DFT results

| Crystal | Symmetry | Case | Theory | Calculated E<sub>gap</sub> [eV] |
|---|---|---|---|---|
| Cu<sub>2</sub>C<sub>2</sub>N<sub>2</sub>SeS | P3m1 | 1 + 1 superlattice | WC | 1.71 |
| monoclinic Cd2TeSSe4 | C2/m, monoclinic | 1/1 superlattice | LDA | 0.00 |
| ZrSnS<sub>2</sub>Se<sub>2</sub> | Cm | - | vdW-DF2 | 0.00 |
| Ti<sub>6</sub>NiPt | F4<sub>1</sub>32 | 2 + 2 superlattice | r2SCAN | 0.00 |